## NbS (space group P-6m2), -1% (10-10) biaxial strain
GGA-PBEsol results
density of states within about 0.2 eV of the Fermi level: 0.580 states/eV per atom
mean Fermi velocity: 5.928 10⁵ m/s
energy relative to the unstrained cell: 3.797 meV/atom
mean in-plane stress, positive in tension: -3.929 GPa